Computed values

CdNbF6 in Fm-3m | DFT-PBEsol (remark: without LO-TO splitting) | maximum zone-center phonon frequency (no LO-TO splitting): 648 cm-1
KNbO3 in Pm-3m, +1% uniaxial strain along [001] | HSE06+BSE | median photon energy hν for optical transitions: 5.234 eV
SnHg2ZnTe4 in R3m | DFT-PBEsol | calculated band-gap energy: 0.0 eV
TiPtNiMg in #216 | LAK | average DOS within approximately ±0.2 eV of the Fermi level: 0.706 states/eV per atom | average Fermi velocity: 3.970 10⁵ m/s
D019 WCo₃, biaxially strained by +2.4% in the (0001) plane, cell otherwise fixed | HSEsol | magnetic moment per atom: 0.6 μB/atom
Ta₂Pt in #140 | HSEsol | average DOS within approximately ±0.2 eV of the Fermi level: 0.472 states/eV per atom
Lu in P63/mmc | DFT-HSE06 | average DOS within approximately ±0.4 eV of the Fermi level: 1.227 states/eV per atom
SrAg₂Te₂ in #15 | DFT-HSE06 | S-wave velocity of the polycrystalline material: 1.395 km/s | Debye temperature from elastic constants: 147.3 K
β-MoGe2 in I4/mmm | DFT-PBEsol | elastic constant C13: 89.25 GPa | elastic constant C33: 367.6 GPa | elastic constant C44: 153.9 GPa | ν_VRH: 0.187 | longitudinal wave velocity of the polycrystalline aggregate: 6.408 km/s | S-wave velocity of the polycrystalline material: 3.975 km/s
HfCuSn in P63/mmc | PET-OMat-S (machine-learned potential) | Debye temperature from elastic constants: 276.9 K
ordered HgS₀.₂₅Se₀.₅Te₀.₂₅ in #121 | DFT-PBEsol | formation energy per atom: -0.2 eV per atom
Cs₂PbCl₅Br in #107 | DD-RSH-CAM | calculated band-gap energy: 3.5 eV
Zr₂TiSe₃Te₃ in #156 | r2SCAN+rVV10 | reflectance at 589 nm: 35.16 % | real part of the complex refractive index at 589 nm: 3.114 | optical constant k at λ = 589 nm: 1.512 | real part of the complex refractive index at 193 nm: 1.623 | optical constant k at λ = 193 nm: 1.586
OsTeSe in #10 | PET-OMat-S (machine-learned potential) | softest optical mode frequency at q = 0 (negative if unstable): 93.93 cm-1
Sc₂LiAgTe₄ in #46 | DFT-PBEsol | average volume per atom: 26 Å³ per atom
Nd₂MnReSn₂ in #115, 3 GPa | DFT-PBEsol (remark: doubtful) | average volume per atom: 22 Å³ per atom